Simulation summary

Compound, Symmetry, Method, Width of the clear window above the lowest plasmon [eV], Width of the hyperbolic range of photon energy [eV], Chroma C*, Lightness L*, Redness a*, Yellowness b*
YCu, Pm-3m, r2SCAN, 0.03, 0.00, 6, 68, 2, 5
LiPbSb2, "P-3m1, no. 164", r2SCAN, 0.00, 0.00, 1, 96, 0.00, 1
rhenium disilicide (ReSi2), "I4/mmm, no. 139", r2SCAN, 0.00, 0.00, 15, 57, -1, -15
dipotassium ditelluride (KTe), "Cmcm, no. 63", r²SCAN+rVV10, 0.72, 1.06, 13, 55, -10, -9
K3Re2P4, Cm, r²SCAN+rVV10, 0.87, 0.70, 11, 56, 4, -11
RbTcO3, "Pm-3m, no. 221", r2SCAN, 0.00, 0.00, 47, 46, 45, -12
CsCu3S3, "P-62m, no. 189", r²SCAN+rVV10, 1.54, 1.48, 60, 60, 12, 59
LiCu3S8, C2/m, r2SCAN, 0.39, 0.03, 42, 52, 40, 12
half-Heusler MgPtSn, -, r²SCAN+rVV10, 0.00, 0.00, 38, 91, -7, 37
Li2NiN, "P6/mmm, no. 191", r²SCAN+rVV10, 0.00, 0.61, 4, 74, -1, 4
SrYS2, "P6_3/mmc, no. 194", r2SCAN, 0.42, 0.06, 33, 62, 11, 31
1T-LiTiS2, P-3m1, r²SCAN+rVV10, 0.54, 0.68, 9, 57, -8, -6
Li3MgPt2Ge2, R3m, r2SCAN, 0.00, 0.00, 63, 84, 2, 63
CaMgBiAs, "I4/mmm, no. 139", r²SCAN+rVV10, 0.00, 1.57, 12, 57, 6, -11
Li2MgAl, "F-43m, no. 216", r2SCAN, 0.15, 0.00, 15, 82, -10, -10
Rb4Au3, "I-43d, no. 220", r2SCAN, 0.00, 0.00, 21, 29, 4, -20
Cs4BrF2, "R-3m, no. 166", r²SCAN+rVV10, 5.58, 0.72, 25, 34, -1, 25
tetragonal mercuric oxide, -, r²SCAN+rVV10, 0.49, 0.11, 4, 61, 0.00, 4
Pb2YPdO6, "Cmmm, no. 65", r2SCAN, 0.19, 0.55, 10, 54, 6, 9
CsInI3, Pm-3m, r²SCAN+rVV10, 0.92, 0.00, 6, 42, -2, -5
AgPoI, "P4/nmm, no. 129", r²SCAN+rVV10, 0.00, 2.49, 23, 84, -8, 22
Ac4BiSb3O4, "Pmm2, no. 25", r²SCAN+rVV10, 0.00, 2.29, 16, 79, 7, 14
SrPtN, "P4/mmm, no. 123", r2SCAN, 0.00, 2.55, 1, 74, -1, -1
beta1-Cu3Al, -, r2SCAN, 0.01, 0.00, 48, 91, 5, 48
Y3Se2I2, "R-3m, no. 166", r²SCAN+rVV10, 1.25, 0.62, 72, 77, 4, 72
BaNb5O8, P4/m, r2SCAN, 0.00, 0.00, 1, 69, 0.00, 1
K3Cu4S4, "P2/m, no. 10", r²SCAN+rVV10, 0.35, 0.65, 6, 47, -1, -6
Cs2Mg4In2P3, "I4/mmm, no. 139", r²SCAN+rVV10, 0.76, 1.82, 38, 59, 28, 25
Li4AgH3, "R-3m, no. 166", r2SCAN, 0.64, 0.79, 43, 76, 2, 43
Li2Sb, "Pmmn, no. 59", r2SCAN, 0.00, 2.15, 20, 73, -6, 19
HgTaS2, "P6_3/mmc, no. 194", r2SCAN, 0.00, 0.48, 2, 58, -1, 2
BaTh2C6, "C2/m, no. 12", r2SCAN, 0.00, 0.16, 40, 80, -2, 40